Relaxed structures from a DFT study of a Si vacancy near the interface of SiO2 on 4H-SiC(1-100)

They can include metastable forms and reference structures, such as a clean host or a free molecule. Learned potentials proposed many of the starting structures, and made any amorphous part.

A periodic cell (C80H4O69Si111, charge +1, net moment 1 μB), relaxed in r2SCAN:
264
Lattice="12.3112 0 0 0 10.0772 0 -0.1149 0.7693 25.09" pbc="T T T"
Si 7.642 5.157 0.185
Si 4.551 5.269 0.174
C 7.783 7.062 0.214
C 1.521 7.175 0.245
C 4.635 7.183 0.163
H 3.105 10.029 0.203
Si 10.771 5.132 0.347
Si 1.504 5.284 0.317
C 10.766 7.026 0.372
Si 3.052 2.777 1.123
C 9.173 4.53 1.133
C 6.098 4.568 1.064
Si 3.089 7.755 1.136
Si 6.188 7.763 1.065
Si 0.008 2.642 1.162
Si 6.119 2.686 1.153
Si 9.207 2.688 1.236
C 0.009 4.525 1.179
C 3.059 4.67 1.193
Si -0.002 7.748 1.178
Si 9.238 7.745 1.2
C 3.087 9.623 1.224
C 6.202 9.647 1.196
C 9.218 9.641 1.199
C 12.265 9.628 1.2
Si 1.533 0.188 2.041
C 1.552 2.079 2.033
C 4.575 2.099 2.021
Si 4.634 0.201 2.06
Si 7.702 0.185 2.116
Si 10.752 0.174 2.093
C 7.658 2.077 2.091
C 10.764 2.066 2.085
Si -0.008 5.183 2.948
Si 6.129 5.209 2.881
Si 9.198 5.196 2.915
C 0.003 7.085 2.941
C 3.087 7.136 2.931
C 6.174 7.109 2.869
Si 3.069 5.248 2.952
C 9.23 7.094 2.956
Si 1.537 2.701 3.812
Si 4.587 2.712 3.808
Si 7.663 2.691 3.846
Si 10.764 2.679 3.844
C 1.529 4.588 3.845
C 4.605 4.605 3.821
C 7.667 4.585 3.817
C 10.738 4.567 3.823
Si 1.542 7.738 3.822
Si 7.686 7.72 3.814
Si 10.781 7.702 3.82
Si 4.635 7.756 3.802
C 1.539 9.626 3.821
C 4.65 9.643 3.86
C 7.708 9.605 3.905
C 10.781 9.591 3.86
Si 0.014 0.173 4.708
Si 3.078 0.185 4.711
C 9.216 2.027 4.747
C -0.008 2.067 4.709
C 3.06 2.08 4.707
C 6.127 2.088 4.708
Si 9.267 10.217 4.73
Si 6.179 0.207 4.785
Si 1.516 5.219 5.614
Si 4.606 5.239 5.596
Si 7.665 5.21 5.599
Si 10.733 5.177 5.601
C 1.533 7.113 5.606
C 7.69 7.139 5.603
C 10.775 7.09 5.599
C 4.638 7.155 5.597
Si 9.163 2.612 6.523
Si 3.038 2.715 6.474
Si 6.106 2.687 6.48
Si 12.278 2.695 6.475
C 9.185 4.538 6.496
C 3.058 4.606 6.499
C 6.131 4.585 6.48
C 12.268 4.583 6.5
Si -0.002 7.72 6.499
Si 3.075 7.747 6.491
Si 9.255 7.691 6.457
Si 6.171 7.803 6.516
C -0.008 9.61 6.477
C 3.06 9.634 6.485
C 6.249 9.733 6.622
C 4.564 2.092 7.341
C 7.583 1.892 7.402
C 1.488 2.082 7.36
C 10.736 2.052 7.386
Si 1.521 10.268 7.382
Si 4.584 10.283 7.384
Si 10.812 10.251 7.372
C 7.304 0.343 7.569
Si 6.109 5.235 8.24
C 6.129 7.126 8.247
C 9.203 7.158 8.238
Si 3.045 5.234 8.287
Si 9.192 5.223 8.254
Si 12.257 5.226 8.283
C 3.053 7.127 8.273
C 12.27 7.119 8.282
C 7.606 9.74 8.96
Si 1.473 2.709 9.132
Si 4.571 2.727 9.092
Si 7.629 2.7 9.132
C 7.643 4.596 9.084
Si 7.647 7.815 9.094
C 4.565 9.629 9.132
C 10.716 9.634 9.126
Si 10.732 2.717 9.188
C 1.479 4.596 9.152
C 4.595 4.612 9.173
C 10.714 4.614 9.198
Si 1.506 7.749 9.158
Si 4.605 7.746 9.151
Si 10.726 7.748 9.173
C 1.482 9.637 9.152
C 3.032 2.061 9.921
C 6.078 2.095 9.975
C 9.177 2.103 10.01
Si 3.036 10.242 10.021
Si 6.091 10.296 9.982
Si 9.162 10.309 9.967
C -0.037 2.108 10.102
Si -0.043 10.285 10.069
Si 7.63 5.262 10.83
Si 1.469 5.247 10.925
C 1.504 7.139 10.933
C 4.648 7.131 10.93
C 7.666 7.182 10.883
Si 4.632 5.24 10.99
Si 10.705 5.27 11.016
C 10.697 7.164 10.971
Si 3.017 2.716 11.621
Si 6.045 2.703 11.725
C 3.018 4.604 11.749
C 6.122 9.695 11.741
Si 9.189 2.707 11.789
C 9.102 4.587 11.764
Si 3.095 7.714 11.783
Si -0.048 7.776 11.803
Si 6.161 7.825 11.814
Si 9.156 7.843 11.839
C 3.052 9.584 11.797
C 9.183 9.716 11.766
Si -0.037 2.769 11.931
C 6.196 4.579 11.855
C 12.247 4.663 11.925
C -0.047 9.64 11.86
C 4.495 2.108 12.597
C 7.587 2.136 12.622
Si 4.576 10.294 12.649
Si 7.63 10.348 12.648
C 1.589 2.064 12.651
C 10.709 2.101 12.707
Si 1.544 10.236 12.69
Si 10.728 10.305 12.759
O 8.687 4.964 13.138
O 3.27 6.942 13.234
O 12.211 7.12 13.302
O 6.384 7.506 13.434
Si 7.145 4.47 13.525
Si 2.973 5.351 13.461
O 8.966 7.585 13.468
Si 0.057 5.524 13.62
H 10.639 2.48 13.737
O 2.097 2.538 13.95
O 7.298 2.854 13.877
H 4.63 9.824 14.048
Si 3.742 2.787 14.136
O 1.541 5.267 14.192
O 1.696 9.724 14.215
O 7.61 9.735 14.159
O 3.986 4.415 14.328
Si 7.653 8.105 14.317
O 10.781 9.817 14.322
O 11.358 5.104 14.8
O 6.636 5.142 14.863
O 4.18 2.081 15.492
O 2.767 7.747 15.74
Si 1.734 9.005 15.666
O 7.643 7.828 15.908
O 0.205 8.523 15.936
Si 11.162 9.422 15.861
Si 11.314 4.705 16.372
Si 6.092 5.176 16.386
O 5.058 6.425 16.443
O 10.991 3.122 16.462
O 9.935 8.696 16.587
O 11.508 0.646 16.734
Si 3.969 7.539 16.828
O 2.252 10.104 16.752
Si 4.179 2.85 16.922
O 5.472 3.793 16.951
O 2.941 3.879 17.076
O 0.435 4.953 17.129
O 10.105 5.486 17.085
O 4.601 9.042 17.084
Si 8.489 8.367 17.229
O 7.402 5.285 17.276
Si 11.685 2.045 17.451
O 0.923 2.443 17.693
Si 3.563 10.159 17.722
Si 1.519 3.946 17.825
O 4.144 1.585 17.938
O 7.764 9.656 17.949
Si 8.783 5.553 18.017
O 3.248 7.108 18.219
O 8.654 7.164 18.339
O 11.031 2.115 18.92
O 8.889 4.381 19.154
O 3.172 9.597 19.193
O 1.805 4.347 19.363
Si 8.017 10.211 19.489
Si 3.328 8.018 19.561
O 9.587 9.784 19.614
O 7.895 1.793 19.777
O 4.809 7.781 20.157
Si 8.565 3.254 20.311
O 11.688 8.151 20.363
Si 11.285 2.155 20.521
O 2.082 7.603 20.477
O 7.013 9.32 20.462
Si 10.667 9.374 20.742
Si 1.209 4.335 20.864
O 0.211 3.071 21
O 9.915 2.799 21.09
O 0.39 5.729 21.074
Si 0.61 7.337 21.077
Si 6.116 8.071 21.059
O 11.532 10.716 21.05
O 6.941 6.678 21.235
O 7.787 4.177 21.44
O 2.444 4.138 21.938
O 9.67 8.985 21.95
Si 7.804 5.646 22.156
O 9.245 6.424 22.357
O 5.518 8.348 22.534
O 0.63 7.888 22.587
Si 9.381 7.892 23.067
O 2.959 8.954 23.122
Si 2.758 4.497 23.482
Si 1.428 8.782 23.645
Si 4.497 8.92 23.619
O 7.316 5.468 23.714
O 0.795 10.298 23.695
O 4.109 5.411 23.757
O 4.98 10.486 23.779
O 7.663 0.883 23.88
O 10.512 0.855 23.906
O 1.474 5.409 23.912
O 8.011 8.243 23.918
H 10.71 5.478 24.029
O 10.662 8.12 24.047
Si 12.005 1.028 24.566
Si 6.193 1.108 24.579
Si 9.088 1.193 24.611
O 2.88 3.254 24.57
O -0.079 2.648 24.775
O 5.985 2.718 24.769
O 9.095 2.814 24.829

A periodic cell (C80H4O69Si111, charge +2), relaxed in r2SCAN:
264
Lattice="12.3112 0 0 0 10.0772 0 -0.1149 0.7693 25.09" pbc="T T T"
Si 7.625 5.19 0.172
Si 4.529 5.303 0.163
C 7.763 7.095 0.196
C 1.493 7.205 0.244
C 4.604 7.215 0.152
H 3.042 10.055 0.19
Si 10.758 5.167 0.338
Si 1.484 5.316 0.308
C 10.747 7.058 0.369
C 6.077 4.602 1.048
Si 6.162 7.796 1.035
Si 6.095 2.72 1.12
Si 12.302 2.677 1.15
Si 3.027 2.809 1.113
C 9.158 4.566 1.121
Si 3.059 7.785 1.126
C 6.165 9.68 1.149
Si 9.19 2.724 1.208
C 12.304 4.562 1.178
C 3.039 4.702 1.187
Si 9.217 7.782 1.183
Si 12.284 7.783 1.181
C 3.046 9.653 1.214
C 9.197 9.678 1.169
C 12.235 9.663 1.204
Si 1.499 0.221 2.045
Si 4.601 0.233 2.013
C 1.531 2.113 2.033
C 4.553 2.128 1.999
Si 7.666 0.215 2.052
Si 10.719 0.215 2.087
C 7.636 2.11 2.054
C 10.746 2.108 2.066
C 6.149 7.142 2.847
Si 6.109 5.243 2.857
Si 9.186 5.238 2.897
Si 12.286 5.23 2.943
Si 3.046 5.279 2.943
C 9.21 7.133 2.942
C 3.058 7.168 2.931
C 12.284 7.131 2.955
Si 1.514 2.734 3.807
Si 4.562 2.743 3.778
Si 7.652 2.743 3.798
Si 10.752 2.737 3.815
C 1.513 4.624 3.845
C 4.589 4.633 3.808
C 7.646 4.621 3.789
C 10.727 4.624 3.819
Si 7.664 7.749 3.785
Si 1.514 7.774 3.828
Si 4.613 7.773 3.782
Si 10.739 7.753 3.837
C 7.668 9.643 3.822
C 1.499 9.662 3.838
C 4.606 9.663 3.824
C 10.723 9.644 3.875
Si 3.052 0.211 4.701
Si 6.147 0.237 4.652
Si 9.176 0.232 4.681
Si 12.274 0.212 4.726
C 3.047 2.105 4.697
C 6.11 2.108 4.663
C 9.203 2.107 4.691
C 12.28 2.107 4.709
Si 7.659 5.231 5.566
Si 10.725 5.249 5.595
Si 1.505 5.253 5.612
Si 4.6 5.251 5.582
C 7.667 7.122 5.573
C 1.51 7.152 5.622
C 4.633 7.173 5.596
C 10.71 7.165 5.634
Si 6.105 2.693 6.428
Si 3.036 2.728 6.46
Si 9.225 2.694 6.463
Si 12.28 2.73 6.473
C 3.057 4.619 6.494
C 6.136 4.585 6.464
C 9.187 4.588 6.483
C 12.262 4.62 6.497
Si 3.069 7.762 6.49
Si 6.193 7.788 6.477
Si 9.144 7.787 6.494
Si 12.266 7.762 6.512
C 3.087 9.652 6.489
C 6.349 9.745 6.545
C 12.234 9.653 6.51
C 8.982 9.745 6.575
C 7.663 0.343 6.92
C 7.661 1.85 7.244
C 4.586 2.099 7.322
Si 4.649 0.226 7.356
Si 10.685 0.234 7.403
C 1.495 2.095 7.354
C 10.748 2.111 7.394
Si 1.503 10.279 7.376
Si 6.131 5.205 8.227
Si 3.053 5.223 8.282
Si 9.2 5.212 8.257
Si 12.263 5.227 8.282
C 3.066 7.119 8.277
C 6.165 7.141 8.254
C 12.267 7.121 8.296
C 9.189 7.151 8.279
Si 7.665 2.604 9.075
Si 1.488 2.699 9.126
Si 4.593 2.698 9.075
C 7.657 4.521 9.063
C 4.638 9.598 9.108
Si 10.755 2.709 9.181
C 1.489 4.587 9.153
C 4.619 4.588 9.168
C 10.717 4.602 9.212
Si 1.513 7.736 9.162
Si 4.62 7.714 9.152
Si 7.672 7.689 9.214
Si 10.732 7.731 9.197
C 1.502 9.627 9.152
C 10.717 9.62 9.167
C 3.059 2.04 9.91
C 6.128 2.014 9.941
C 9.182 2.024 10.007
Si 3.066 10.225 10.012
Si 6.112 10.225 10.048
C -0.02 2.092 10.107
Si 9.261 10.244 10.129
Si -0.023 10.27 10.096
Si 7.645 5.168 10.833
Si 1.484 5.224 10.927
C 1.519 7.116 10.936
C 4.668 7.095 10.934
Si 4.645 5.2 10.988
Si 10.724 5.239 11.027
C 7.681 7.093 10.966
C 10.709 7.134 11.002
Si 3.038 2.688 11.618
Si 6.075 2.644 11.722
C 3.035 4.574 11.747
Si 9.204 2.653 11.803
C 6.21 4.515 11.849
C 9.124 4.531 11.765
Si -0.026 7.746 11.822
Si 3.109 7.68 11.783
C 3.083 9.553 11.784
C 6.156 9.634 11.783
Si -0.013 2.744 11.938
C -0.045 4.636 11.934
Si 6.166 7.757 11.867
Si 9.184 7.772 11.916
C -0.021 9.612 11.88
C 9.216 9.654 11.871
C 1.615 2.031 12.65
C 4.52 2.065 12.585
C 7.606 2.084 12.641
C 10.732 2.065 12.715
Si 1.573 10.203 12.697
Si 4.585 10.258 12.663
Si 7.651 10.299 12.715
Si 10.781 10.273 12.825
O 8.701 4.906 13.133
O 3.29 6.911 13.231
O 12.236 7.09 13.318
Si 7.158 4.424 13.539
Si 2.994 5.32 13.465
O 6.379 7.462 13.483
O 8.966 7.524 13.535
Si 0.077 5.492 13.637
H 10.65 2.466 13.737
O 2.132 2.506 13.943
O 7.305 2.807 13.885
Si 3.776 2.757 14.138
H 4.641 9.787 14.061
O 1.565 5.23 14.195
O 1.732 9.672 14.21
O 7.605 9.684 14.215
O 4.02 4.384 14.313
Si 7.649 8.052 14.38
O 10.828 9.805 14.379
O 11.37 5.066 14.803
O 6.658 5.106 14.87
O 4.218 2.054 15.488
O 2.793 7.709 15.745
Si 1.764 8.97 15.676
Si 11.188 9.387 15.924
O 7.64 7.781 15.962
O 0.236 8.496 15.96
Si 11.332 4.662 16.379
Si 6.116 5.144 16.403
O 5.075 6.386 16.448
O 11.021 3.073 16.45
O 9.942 8.647 16.598
O 2.288 10.085 16.735
O 11.515 0.595 16.818
Si 3.988 7.501 16.844
Si 4.205 2.816 16.929
O 5.498 3.758 16.954
O 2.961 3.838 17.079
O 0.458 4.913 17.118
O 10.125 5.44 17.095
O 4.623 9.003 17.092
O 7.431 5.257 17.279
Si 8.503 8.333 17.272
Si 11.7 2.022 17.482
O 0.942 2.408 17.709
Si 3.588 10.127 17.724
Si 1.539 3.913 17.831
O 4.178 1.548 17.937
Si 8.807 5.518 18.036
O 7.77 9.626 17.968
O 3.258 7.076 18.229
O 8.683 7.127 18.37
O 11.035 2.149 18.939
O 8.904 4.354 19.172
O 3.171 9.572 19.186
O 1.809 4.333 19.364
Si 8.023 10.203 19.504
Si 3.333 7.997 19.567
O 9.6 9.788 19.605
O 7.895 1.782 19.791
O 4.819 7.774 20.152
Si 8.568 3.237 20.335
O 11.696 8.152 20.342
Si 11.289 2.157 20.541
O 2.091 7.59 20.489
O 7.021 9.315 20.478
Si 10.681 9.374 20.731
Si 1.206 4.339 20.864
O 0.211 3.076 21.022
O 11.551 10.712 21.043
O 9.912 2.775 21.121
O 0.384 5.731 21.066
Si 0.608 7.337 21.071
Si 6.116 8.068 21.065
O 6.941 6.677 21.238
O 7.793 4.174 21.452
O 2.442 4.157 21.936
O 9.679 8.991 21.936
Si 7.806 5.648 22.157
O 9.243 6.433 22.366
O 5.5 8.345 22.535
O 0.608 7.903 22.579
Si 9.378 7.908 23.059
O 2.932 8.972 23.111
Si 2.743 4.524 23.476
Si 1.401 8.803 23.635
Si 4.471 8.943 23.597
O 7.305 5.481 23.712
O 0.775 10.321 23.698
O 4.955 10.512 23.731
O 4.093 5.437 23.753
O 7.643 0.923 23.852
O 10.499 0.89 23.886
O 1.46 5.437 23.906
O 8.005 8.272 23.903
H 10.707 5.508 24.024
O 10.654 8.151 24.045
Si 6.163 1.141 24.532
Si 11.986 1.059 24.559
Si 9.072 1.23 24.579
O 2.858 3.282 24.566
O 5.952 2.75 24.738
O -0.088 2.678 24.768
O 9.083 2.851 24.803

A periodic cell (C80H4O69Si111, charge +2), relaxed in r2SCAN:
264
Lattice="12.3112 0 0 0 10.0772 0 -0.1149 0.7693 25.09" pbc="T T T"
Si 7.625 5.19 0.172
Si 4.529 5.303 0.162
C 7.763 7.095 0.195
C 1.493 7.205 0.243
C 4.604 7.215 0.151
H 3.043 10.055 0.19
Si 10.758 5.167 0.338
Si 1.484 5.316 0.307
C 10.747 7.058 0.368
C 6.077 4.602 1.048
Si 6.162 7.796 1.034
Si 6.095 2.72 1.119
Si 12.302 2.677 1.149
Si 3.027 2.809 1.112
C 9.158 4.566 1.121
Si 3.059 7.785 1.125
C 6.165 9.68 1.148
Si 9.19 2.724 1.208
C 12.304 4.562 1.177
C 3.039 4.702 1.187
Si 9.217 7.782 1.182
Si 12.284 7.784 1.181
C 3.046 9.653 1.214
C 9.197 9.678 1.169
C 12.235 9.663 1.204
Si 1.499 0.221 2.045
Si 4.601 0.233 2.013
C 1.531 2.113 2.033
C 4.553 2.128 1.999
Si 7.666 0.215 2.052
Si 10.719 0.215 2.087
C 7.636 2.11 2.053
C 10.746 2.108 2.066
C 6.149 7.142 2.846
Si 6.109 5.243 2.857
Si 9.186 5.238 2.897
Si 12.286 5.23 2.943
Si 3.046 5.279 2.942
C 9.21 7.133 2.942
C 3.058 7.168 2.93
C 12.284 7.131 2.955
Si 1.514 2.734 3.807
Si 4.562 2.743 3.777
Si 7.652 2.743 3.798
Si 10.752 2.737 3.815
C 1.513 4.624 3.845
C 4.589 4.634 3.808
C 7.646 4.621 3.789
C 10.727 4.624 3.819
Si 7.664 7.749 3.785
Si 1.514 7.774 3.828
Si 4.613 7.773 3.782
Si 10.74 7.753 3.837
C 7.668 9.643 3.822
C 1.499 9.662 3.838
C 4.606 9.663 3.824
C 10.723 9.644 3.875
Si 3.052 0.211 4.7
Si 6.147 0.237 4.652
Si 9.176 0.232 4.681
Si 12.274 0.212 4.725
C 3.047 2.105 4.697
C 6.111 2.108 4.663
C 9.202 2.107 4.691
C 12.28 2.107 4.709
Si 7.659 5.23 5.566
Si 10.725 5.249 5.595
Si 1.505 5.254 5.612
Si 4.6 5.251 5.582
C 7.667 7.122 5.573
C 1.51 7.152 5.621
C 4.633 7.173 5.596
C 10.709 7.165 5.634
Si 6.105 2.693 6.428
Si 3.036 2.728 6.46
Si 9.225 2.694 6.463
Si 12.28 2.73 6.473
C 3.057 4.619 6.494
C 6.136 4.585 6.464
C 9.187 4.588 6.483
C 12.262 4.62 6.497
Si 3.069 7.762 6.49
Si 6.193 7.788 6.477
Si 9.144 7.787 6.494
Si 12.266 7.762 6.512
C 3.087 9.652 6.489
C 6.349 9.745 6.545
C 12.234 9.653 6.51
C 8.982 9.745 6.575
C 7.663 0.343 6.92
C 7.661 1.85 7.244
C 4.586 2.099 7.322
Si 4.649 0.226 7.356
Si 10.685 0.234 7.403
C 1.495 2.095 7.354
C 10.748 2.111 7.394
Si 1.503 10.279 7.376
Si 6.13 5.205 8.227
Si 3.053 5.223 8.282
Si 9.2 5.212 8.257
Si 12.263 5.227 8.282
C 3.066 7.119 8.277
C 6.165 7.141 8.254
C 12.267 7.121 8.296
C 9.189 7.151 8.279
Si 7.665 2.605 9.076
Si 1.488 2.699 9.126
Si 4.593 2.698 9.075
C 7.657 4.521 9.063
C 4.638 9.598 9.108
Si 10.755 2.709 9.181
C 1.489 4.587 9.153
C 4.619 4.588 9.168
C 10.717 4.602 9.212
Si 1.513 7.736 9.162
Si 4.62 7.714 9.152
Si 7.672 7.688 9.214
Si 10.732 7.731 9.197
C 1.502 9.627 9.152
C 10.717 9.621 9.167
C 3.059 2.04 9.911
C 6.128 2.014 9.941
C 9.182 2.024 10.007
Si 3.066 10.225 10.013
Si 6.112 10.225 10.049
C -0.02 2.092 10.107
Si 9.26 10.244 10.128
Si -0.024 10.27 10.096
Si 7.644 5.168 10.834
Si 1.484 5.224 10.928
C 1.519 7.116 10.937
C 4.668 7.095 10.934
Si 4.645 5.2 10.988
Si 10.724 5.239 11.027
C 7.681 7.093 10.966
C 10.709 7.134 11.003
Si 3.038 2.688 11.618
Si 6.075 2.644 11.722
C 3.035 4.574 11.748
Si 9.204 2.653 11.803
C 6.21 4.515 11.85
C 9.124 4.531 11.765
Si -0.026 7.746 11.823
Si 3.109 7.68 11.783
C 3.083 9.553 11.785
C 6.155 9.634 11.783
Si -0.013 2.744 11.938
C -0.045 4.636 11.934
Si 6.166 7.757 11.867
Si 9.184 7.772 11.916
C -0.021 9.612 11.88
C 9.216 9.654 11.871
C 4.52 2.066 12.586
C 7.606 2.084 12.641
C 1.615 2.031 12.65
C 10.732 2.065 12.715
Si 1.573 10.203 12.697
Si 4.585 10.258 12.664
Si 7.651 10.299 12.716
Si 10.781 10.274 12.825
O 8.701 4.906 13.133
O 3.29 6.911 13.232
O 12.235 7.09 13.319
Si 7.158 4.423 13.54
Si 2.994 5.321 13.465
O 6.379 7.462 13.484
O 8.966 7.524 13.536
Si 0.077 5.492 13.637
H 10.649 2.466 13.737
O 2.131 2.507 13.943
O 7.305 2.807 13.885
Si 3.775 2.757 14.138
H 4.64 9.787 14.061
O 1.565 5.231 14.195
O 1.731 9.672 14.21
O 7.605 9.684 14.215
O 4.02 4.384 14.314
Si 7.649 8.052 14.38
O 10.829 9.806 14.38
O 11.37 5.065 14.802
O 6.66 5.106 14.871
O 4.216 2.054 15.489
O 2.792 7.71 15.745
Si 1.764 8.97 15.676
Si 11.187 9.387 15.925
O 7.638 7.78 15.963
O 0.235 8.497 15.961
Si 11.33 4.661 16.379
Si 6.115 5.144 16.404
O 5.073 6.386 16.447
O 11.02 3.072 16.45
O 9.941 8.647 16.595
O 2.288 10.086 16.735
O 11.512 0.594 16.821
Si 3.988 7.501 16.844
Si 4.204 2.816 16.93
O 5.498 3.758 16.954
O 2.961 3.839 17.081
O 0.456 4.913 17.118
O 10.122 5.439 17.092
O 4.622 9.003 17.092
O 7.428 5.259 17.283
Si 8.503 8.333 17.272
Si 11.699 2.021 17.482
O 0.942 2.408 17.707
Si 3.587 10.128 17.724
Si 1.537 3.913 17.831
O 4.177 1.548 17.937
Si 8.806 5.518 18.036
O 7.77 9.626 17.967
O 3.258 7.076 18.229
O 8.684 7.128 18.371
O 11.036 2.152 18.94
O 8.904 4.353 19.171
O 3.169 9.572 19.186
O 1.806 4.332 19.364
Si 8.023 10.203 19.503
Si 3.332 7.997 19.567
O 9.6 9.789 19.604
O 7.895 1.782 19.79
O 4.818 7.775 20.152
Si 8.568 3.237 20.334
O 11.695 8.152 20.341
Si 11.289 2.157 20.543
O 2.09 7.589 20.489
O 7.021 9.315 20.477
Si 10.681 9.375 20.73
Si 1.205 4.339 20.865
O 0.21 3.076 21.025
O 11.551 10.712 21.043
O 9.91 2.774 21.122
O 0.383 5.731 21.066
Si 0.607 7.338 21.071
Si 6.116 8.068 21.065
O 6.941 6.677 21.237
O 7.792 4.175 21.451
O 2.442 4.157 21.935
O 9.678 8.991 21.935
Si 7.806 5.648 22.156
O 9.243 6.433 22.365
O 5.501 8.346 22.534
O 0.608 7.904 22.578
Si 9.378 7.908 23.058
O 2.932 8.973 23.11
Si 2.743 4.524 23.475
Si 1.401 8.803 23.634
Si 4.471 8.943 23.596
O 7.305 5.481 23.711
O 0.775 10.321 23.697
O 4.955 10.512 23.731
O 4.093 5.437 23.752
O 7.643 0.923 23.852
O 10.499 0.89 23.885
O 1.46 5.438 23.906
O 8.005 8.273 23.903
H 10.707 5.508 24.023
O 10.654 8.151 24.044
Si 6.163 1.141 24.532
Si 11.986 1.059 24.558
Si 9.072 1.23 24.578
O 2.858 3.282 24.565
O 5.952 2.75 24.737
O -0.088 2.678 24.767
O 9.084 2.851 24.802
